| crystal | symmetry | case | method | remark | surface energy [J/m²] |
|---|---|---|---|---|---|
| (110)-oriented chalcopyrite CuInSe$_{2}$ surface | - | 6.2 Å thick film | PBE+D3(BJ) | doubtful: it includes the strain energy of another functional's geometry | 0.58 |
| (001)-oriented Sr$_{2}$AuC surface | Cmcm | 10.0 Å thick film | MACE-MPA-0 (machine-learned potential) | - | 0.43 |
| (010)-oriented M'-YTaO$_{4}$ surface | P2/c | 5.4 Å thick film | SevenNet-0 (machine-learned potential) | - | 0.57 |
| (10$\bar{1}$1)-oriented Sn$_{4}$As$_{3}$ surface | R$\bar{3}$m | 3.5 Å thick film | DFT-r2SCAN | doubtful: it includes the strain energy of another functional's geometry | 0.56 |